{"compound": "(0001)-oriented alpha-quartz SiO2 substrate with 9.7 geminal surface hydroxyls per nm²", "system": "ordered monolayer of the aminosilane C22H49NSi (O-H* + R-SiMe2(NMe2) → O-SiMe2R* + HNMe2, R = octadecyl), grafting density 2.44 molecules/nm², 2 per simulation cell", "method": "optB88-vdW on rev-vdW-DF2 geometries", "remark": "not checked against measurements", "grafting energy per molecule from the vapour onto the ungrafted surface (favourable when negative) [eV]": -2.45}
{"compound": "pristine Mo(110)", "system": "ordered monolayer of the sulfonic acid C12H26O3S (R-SO3H → RSO3* + ½ H2, R = dodecyl), grafting density 3.58 molecules/nm², 1 per simulation cell", "method": "r2SCAN+rVV10 on rev-vdW-DF2 geometries", "remark": "not checked against measurements", "grafting energy per molecule from the vapour onto the ungrafted surface (favourable when negative) [eV]": -3.61, "bare-substrate work function [eV]": 4.76}
{"compound": "β-Si3N4(0001) surface with 6.0 OH/nm² and 6.0 NH/nm²", "system": "ordered monolayer of the aminosilane C15H35NSi (O-H* + R-SiMe2(NMe2) → O-SiMe2R* + HNMe2, R = undecyl), grafting density 2 molecules/nm², 1 per simulation cell", "method": "BEEF-vdW on rev-vdW-DF2 geometries", "remark": "not checked against measurements", "grafting energy per molecule from the vapour onto the ungrafted surface (favourable when negative) [eV]": -1.53}
{"compound": "clean monoclinic HfO2(-111)", "system": "ordered monolayer of the thiol C12H26S (R-SH → RS* + H*, R = dodecyl, H* on a surface anion), grafting density 4.58 molecules/nm², 2 per simulation cell", "method": "optB88-vdW on rev-vdW-DF2 geometries", "remark": "not checked against measurements; protons moved, so the layer isn't quite the equation's product", "grafting energy per molecule from the vapour onto the ungrafted surface (favourable when negative) [eV]": -2.53}
{"compound": "bare Cu(111)", "system": "ordered monolayer of the carboxylic acid C7H5F9O2 (R-COOH → RCOO* + ½ H2, R = 1H,1H,2H,2H-perfluorohexyl), 3.64 molecules per nm², 2 per cell", "method": "BEEF-vdW on rev-vdW-DF2 geometries", "remark": "not checked against measurements", "grafting energy per molecule from the vapour onto the ungrafted surface (favourable when negative) [eV]": -0.89, "bare-substrate work function [eV]": 4.97}
{"compound": "bare TiN(100) surface", "system": "ordered monolayer of the sulfonic acid C12H26O3S (R-SO3H → RSO3* + ½ H2, R = dodecyl), grafting density 3.74 molecules/nm², 1 per simulation cell", "method": "r2SCAN+rVV10 on rev-vdW-DF2 geometries", "remark": "not checked against measurements", "grafting energy per molecule from the vapour onto the ungrafted surface (favourable when negative) [eV]": -3.87, "bare-substrate work function [eV]": 2.80}
{"compound": "bare Ir(111)", "system": "ordered monolayer of the phosphonic acid C12H27O3P (R-PO(OH)2 → RPO3H* + ½ H2, R = dodecyl), 3.93 molecules per nm², 1 per cell", "method": "BEEF-vdW on rev-vdW-DF2 geometries", "remark": "not checked against measurements; a thicker slab probably binds a little more strongly", "grafting energy per molecule from the vapour onto the ungrafted surface (favourable when negative) [eV]": -1.48}
{"compound": "pristine α-Al2O3(0001)", "system": "ordered monolayer of the carboxylic acid C3H6O2 (R-COOH → RCOO* + H*, R = ethyl, H* on a surface anion), grafting density 5.11 molecules/nm², 1 per simulation cell", "method": "r2SCAN+rVV10 on rev-vdW-DF2 geometries", "remark": "not checked against measurements", "grafting energy per molecule from the vapour onto the ungrafted surface (favourable when negative) [eV]": -2.45}
{"compound": "Si(111) surface whose outermost atoms are each bonded to one terminal H", "system": "ordered monolayer of the alkene C4H8 (Si-H* + R-CH=CH2 → Si-CH2CH2R*, R = ethyl), grafting density 5.21 molecules/nm², 2 per simulation cell", "method": "optB88-vdW on rev-vdW-DF2 geometries", "remark": "not checked against measurements", "grafting energy per molecule from the vapour onto the ungrafted surface (favourable when negative) [eV]": -1.35}
{"compound": "clean monoclinic WO3(001)", "system": "ordered monolayer of the sulfonic acid C8H18O3S (R-SO3H → RSO3* + H*, R = octyl, H* on a surface anion), grafting density 1.84 molecules/nm², 1 per simulation cell", "method": "r2SCAN+rVV10 on rev-vdW-DF2 geometries", "remark": "not checked against measurements; protons moved, so the layer isn't quite the equation's product", "grafting energy per molecule from the vapour onto the ungrafted surface (favourable when negative) [eV]": -1.96}
{"compound": "pristine W(110)", "system": "ordered monolayer of the carboxylic acid C19H38O2 (R-COOH → RCOO* + ½ H2, R = octadecyl), grafting density 4.04 molecules/nm², 2 per simulation cell", "method": "rev-vdW-DF2", "remark": "not checked against measurements", "grafting energy per molecule from the vapour onto the ungrafted surface (favourable when negative) [eV]": -3.58, "grafting energy per unit area from the vapour onto the ungrafted surface (negative = favourable) [eV/nm²]": -14.5, "bare-substrate work function [eV]": 5.06}
{"compound": "bare Cu2O(111)", "system": "ordered monolayer of the alcohol C18H38O (R-OH → RO* + H*, R = octadecyl, H* on a surface anion), 3.23 molecules per nm², 1 per cell", "method": "optB88-vdW on rev-vdW-DF2 geometries", "remark": "not checked against measurements; a non-stoichiometric surface may be more stable; protons moved, so the layer isn't quite the equation's product; includes a rearrangement of the surface", "grafting energy per molecule from the vapour onto the ungrafted surface (favourable when negative) [eV]": -3.18}
{"compound": "pristine Co(0001)", "system": "ordered monolayer of the phosphonic acid C11H25O4P (R-PO(OH)2 → RPO3H* + ½ H2, R = 11-hydroxyundecyl), grafting density 4.76 molecules/nm², 1 per simulation cell", "method": "BEEF-vdW on rev-vdW-DF2 geometries", "remark": "not checked against measurements", "grafting energy per molecule from the vapour onto the ungrafted surface (favourable when negative) [eV]": -2.03, "bare-substrate work function [eV]": 5.14}
{"compound": "bare Ru(0001)", "system": "ordered monolayer of the phosphonic acid C11H26NO3P (R-PO(OH)2 → RPO3H* + ½ H2, R = 11-aminoundecyl), 4.54 molecules per nm², 2 per cell", "method": "r2SCAN+rVV10 on rev-vdW-DF2 geometries", "remark": "not checked against measurements", "grafting energy per molecule from the vapour onto the ungrafted surface (favourable when negative) [eV]": -3.41, "bare-substrate work function [eV]": 5.16}
{"compound": "pristine Ag(111)", "system": "ordered monolayer of the phosphonic acid C18H39O3P (R-PO(OH)2 → RPO3H* + ½ H2, R = octadecyl), grafting density 3.97 molecules/nm², 2 per simulation cell", "method": "rev-vdW-DF2", "remark": "not checked against measurements", "grafting energy per molecule from the vapour onto the ungrafted surface (favourable when negative) [eV]": -2.52, "grafting energy per unit area from the vapour onto the ungrafted surface (negative = favourable) [eV/nm²]": -10.0, "bare-substrate work function [eV]": 4.80}
{"compound": "pristine Au(111)", "system": "ordered monolayer of the thiol C7H8S (R-SH → RS* + ½ H2, R = benzyl), grafting density 3.43 molecules/nm², 1 per simulation cell", "method": "rev-vdW-DF2", "remark": "not checked against measurements; without the metal adatoms that real thiolates bind; without the herringbone reconstruction", "grafting energy per molecule from the vapour onto the ungrafted surface (favourable when negative) [eV]": -0.96, "grafting energy per unit area from the vapour onto the ungrafted surface (negative = favourable) [eV/nm²]": -3.3}
{"compound": "clean (101) facet of anatase-phase TiO2", "system": "ordered monolayer of the sulfonic acid C6H6O3S (R-SO3H → RSO3* + H*, R = phenyl, H* on a surface anion), grafting density 3.45 molecules/nm², 2 per simulation cell", "method": "r2SCAN+rVV10 on rev-vdW-DF2 geometries", "remark": "not checked against measurements", "grafting energy per molecule from the vapour onto the ungrafted surface (favourable when negative) [eV]": -2.14}